Crystal; Symmetry; System; Method; Remark; Result
unsupported 6-cation-layer Hf0.5Zr0.5O2 (110) slab cleaved from the tetragonal P42/nmc phase; -; hkl relative to a 3.6 Å × 3.6 Å × 5.2 Å cell, alternating Hf and Zr cation planes, unpassivated; HSE06 on r2SCAN+rVV10 geometries; "not checked against measurements; it may have no barrier to the lower form; only metastable"; "specific surface energy (mean of both faces) 1.81 J/m²; energy above the bulk monoclinic (P21/c) polymorph 618.8 meV per cation; magnitude of the vacuum-level step across the film 0.01 eV"
m-HfO2 (011) slab in vacuum (P21/c, 8 cation layers); -; after replacement of 1 O with 1 NH per 37 Å² on each of the two surfaces; HSE06 on r2SCAN+rVV10 geometries; not checked against measurements; "specific surface energy (mean of both faces, relative to the crystal and free NH3 and H2O at 0 K) 2.01 J/m²; energy measured from bulk monoclinic (P21/c) and reservoirs of free NH3 and H2O at 0 K 585.4 meV per cation; ΔE_rxn of the bare slab with NH3, evolving H2O, per O exchanged for NH (negative if exothermic) 0.938 eV"
a free-standing (110) film of 8 cation layers cut from monoclinic (P21/c) ZrO2; -; with 2 × (O replaced by 2 F) on each face per 39 Å² cell; PBEsol on r2SCAN+rVV10 geometries; not checked against measurements; "specific surface energy (mean of both faces, relative to the crystal and free HF and H2O at 0 K) -0.34 J/m²; energy measured from bulk monoclinic (P21/c) and reservoirs of free HF and H2O at 0 K -103.5 meV per cation; ΔE_rxn per O exchanged for 2 F (clean-slab reference, HF consumed, H2O formed, negative if favored) -2.065 eV; magnitude of the vacuum-level step across the film 0.00 eV"
ZrAl3 (zirconium trialuminide); I4/mmm, tetragonal; (1 0 1) facet, outer planes as cut: Zr/Al/Al/Al at depths of 0.0/0.5/1.0/1.5 Å, axes: 4.0 × 4.0 × 17.3 Å; rev-vdW-DF2; not checked against measurements; "specific surface energy (at mid-range chemical potentials) 2.18 J/m²; specific surface energy (Al-poor limit) 2.14 J/m²; specific surface energy (Al-rich limit) 2.22 J/m²"
PtAl2 (platinum dialuminide); Fm-3m, cubic; (1 1 1) facet, outer planes as cut: Al/Al/Pt/Al at depths of 0.0/1.7/2.6/3.4 Å; optB88-vdW//rev-vdW-DF2; not checked against measurements; specific surface energy (at mid-range chemical potentials) 2.00 J/m²
a free-standing (001) film of 8 cation layers cut from θ (C2/m) Al2O3; -; indexed on a 11.8 × 2.9 × 5.6 Å cell, bare; LDA on r2SCAN+rVV10 geometries; not checked against measurements; "specific surface energy (mean of both faces) 2.18 J/m²; energy relative to the bulk α (corundum, R-3c) phase 418.4 meV per cation; energy of the crystal that it was cut from relative to the bulk α (corundum, R-3c) phase 127.8 meV per cation; magnitude of the vacuum-level step across the film 0.00 eV"
TiSi2 (titanium disilicide); Fddd, orthorhombic; (1 1 1) facet, outer planes as cut: Si/Ti/Ti/Si at depths of 0.0/0.3/1.3/1.6 Å, axes: 4.8 × 8.3 × 8.5 Å; RPBE//rev-vdW-DF2; not checked against measurements; specific surface energy (at mid-range chemical potentials) 1.87 J/m²